First-principles data

unsupported (010) nanosheet comprising 6 cationic layers of orthorhombic Pca21-HfO2, polar axis c, with 1 HF taken up on each face per 26 Å² cell
functional: r2SCAN+rVV10
remark: not checked against measurements
longitudinal surface stress along the 5.04 Å edge of the surface cell (negative if compressive): -2.84 N/m
surface stress perpendicular to the 5.04 Å cell edge (tensile positive): 0.59 N/m
magnitude of the surface shear stress along the 5.04 Å cell edge: 0.01 N/m